First-principles data

Formula, Space group, Case, Theory, Result, experiment
Hg2Zr, P4/mmm, (101)-oriented surface, r2SCAN, surface energy per unit area 0.87 J/m^2, -
B3C26N3, R3m, -, r2SCAN+D4, volume per atom 8.8 Å³ per atom, -
InScI6, Pnnm, -, r2SCAN, magnetic moment 0.00 μB/atom, -
CdMgS2, R-3m, -, HSE06, computed lowest direct bandgap 2.63 eV; computed SOC-corrected band gap 2.39 eV, -
Zr3As2N2, P-3m1, -, PBEsol, formation enthalpy -1.22 eV per atom, -
Hg2CuPd2, I4/mmm, -, r2SCAN, volume per atom 17.0 Å³ per atom, -
Ta2S, P2/c, (100)-oriented surface, r2SCAN, workfunction 4.48 eV, -
Cu3PtMg2, R-3m, -, r2SCAN, bulk elastic modulus 124 GPa, -
scheelite-type MoSrO4, -, -, r2SCAN, shear elastic modulus 36 GPa; Young modulus 92 GPa, "shear modulus = 36.37 GPa (298 K, Hill average from single-crystal elastic constants, ultrasonic pulse), Young's modulus = 87 GPa"
BiTh3, P4/nmm, -, "PET-OMat, on slabs that it relaxed and DFT didn't", weighted surface energy of the Wulff shape (slabs relaxed by MLIP only) 0.47 J/m^2; surface area contribution of the main facet family to the equilibrium morphology (slabs optimised with an ML potential alone) 54 %; equilibrium crystal shape (ECS) flatness with MLFF-only slab relaxation 2.32; elongation of the equilibrium crystal shape from slabs relaxed only with a machine-learning interatomic potential 1; Wulff shape sphericity from slabs relaxed only with a machine-learned potential 0.74, -
Al4Si3O12, I222, -, r2SCANh, volume per atom 9.0 Å³ per atom, -
In2Te2Se, R-3m, -, r2SCAN, magnetic moment 0.00 μB/atom, -
Heusler FeCo2Si, -, (331)-oriented surface, r2SCAN, surface energy per unit area 2.60 J/m^2, -
TaZr2LiC2O2, R-3m, -, PBEsol, magnetic moment 0.00 μB/atom, -
Bi3In4Te, P4mm, -, r2SCAN+rVV10, formation enthalpy -0.10 eV per atom, -
Ti4Au2N3, P-3m1, (0001)-oriented surface, r2SCAN, surface energy per unit area 0.96 J/m^2, -
BiY4S2, Cmcm, -, r2SCAN+rVV10, magnetic moment 0.00 μB/atom, -
Mg12C15H16Cl24, P3, -, r2SCAN, volume per atom 16.6 Å³ per atom, -
GaPtSe, P2_1/c, -, r2SCAN, formation enthalpy -0.63 eV per atom, -
HgAg2Cl4, Fd-3m, -, r2SCAN+rVV10, magnetic moment 0.00 μB/atom, -
ZrMg2PbO6, R-3, -, r2SCAN, bulk elastic modulus 147 GPa, -
Sn2SbSe6, P-31m, -, r2SCAN+rVV10, shear elastic modulus 15 GPa; Young modulus 39 GPa, -
RuBa10O11, Immm, -, r2SCAN, maximum on-site magnetic moment 1.01 μB; net magnetization 0.00 T; ferromagnetic stabilization energy relative to the lowest competing magnetic order -76 meV per magnetic atom, -
ScGeTe3, R-3, neutral vacancy on the Ge sublattice, r2SCAN+rVV10, M_tot(with vacancy) − M_tot(pristine) 0.00 μB, -
TaLiSiO5, Pnma, -, r2SCAN, shear elastic modulus 67 GPa; Young modulus 171 GPa, -
CdRbBr3, Pnma, (111)-oriented surface, r2SCAN, surface energy per unit area 0.19 J/m^2, -
HfBa3O5, I4/mcm, -, HSE06, formation enthalpy -2.93 eV per atom, -
Pt2Cr3N2, P-3m1, (0001)-oriented surface, r2SCAN, workfunction 4.86 eV, -
Nb4GeB4, Immm, -, r2SCAN, magnetic moment 0.00 μB/atom, -
BiSr2NaTe, P4/nmm, -, HSE06, computed lowest direct bandgap 1.09 eV; computed SOC-corrected band gap 0.48 eV, -
BeTi2Ge3Te, P4/nmm, (001)-oriented surface, r2SCAN, surface energy per unit area 0.07 J/m^2, -
Mo8Nb12Sc2Pd7Se8S32, R3m, -, r2SCAN, volume per atom 18.7 Å³ per atom, -